DFT results

r2SCAN run on (1 1 0) Co16Zr3Lu5 surface in P-4m2, tetragonal finished: work function = 3.50 eV
r²SCAN+D4 run on (01-18) Ta6C5 surface in R-3m, rhombohedral finished: work function = 3.54 eV
r2SCAN run on (1 1 1) Ca6CBi2 surface in Fm-3m, cubic finished: work function = 2.95 eV
r2SCAN run on (1 1 3) SnZnOs4Ta2 surface in P4/mmm, tetragonal finished: work function = 4.41 eV
r2SCAN run on LaWB4 in P6/mmm, (10-12) surface finished: work function = 3.43 eV
r2SCAN run on (1 0 0) NiMgSi surface in Pnma, orthorhombic, no spin finished: work function = 3.25 eV
r²SCAN+rVV10 run on Ta3SeS8 in P21/m, (001) surface finished: work function = 4.89 eV
r2SCAN run on (0 0 1) In2AgCa6 surface in P4_2/mnm, tetragonal finished: work function = 3.02 eV
r2SCAN run on (1 0 0) Co3P surface in Pnma, orthorhombic finished: work function = 4.35 eV
r2SCAN run on (1 0 0) Pt3O4 surface in Pm-3n, cubic finished: work function = 6.17 eV
r2SCAN run on (1 0 0) RuBaGe3 surface in I4mm, tetragonal finished: work function = 3.42 eV
r2SCAN run on (10-11) Mo2Ti surface in P-3m1, trigonal finished: work function = 3.85 eV